DFT results

Calculations on H adatom on Rh(111) precovered with 10.2 H atoms per nm² (1.57 nm² cell) with rev-vdW-DF2 yield a d_min(H–Rh), adsorbate H to surface Rh of 1.83 Å. With rev-vdW-DF2, we obtain for H atom adsorbed on the Al/Rh-terminated (110) surface of RhAl a d_min(H–Rh), adsorbate H to surface Rh of 1.85 Å and a d_min(H–Al), adsorbate H to surface Al of 2.00 Å.